Q: What does optB86b-vdW on r2SCAN geometries give for Pt solute in MoP [P-6m2] (chemical potentials bounded by the elemental phases or spontaneous vacancy formation, competing compounds not considered) (remark: the same calculation in r2SCAN missed its lab check)?
A: The equilibrium activation energy Q for diffusion via P vacancies in the Mo-rich limit, measured from its lowest-energy site is 3.32 eV and the activation energy for P-vacancy-mediated diffusion at equilibrium under P-rich conditions, referenced to the most stable site is 6.95 eV.